Calculated properties

DFT (r2SCAN) run on C diffusion along the coincidence interface of Mo(110) with bcc Ta(110), coincidence lattice with 9:8 surface cells, θ = 19.5°, ε(Ta) = 1.1%, 1.1% (remark: this method missed its lab check; an idealized interface; metastable, as the host can rebuild around the defect; the defect probably lies lower away from the interface; an atom of the conductor has entered the other material) finished: energy of the interstitial C above the most stable state of C there = 0.00 eV